MgSc2GeO6 (space group P2_1/c), (010) surface plane, 10.6 Å slab by LDA -> ionization potential 6.5 eV
In5As4Sb (space group R3m), (11-20) surface plane, 6.6 Å slab by LDA -> ionization potential 5.0 eV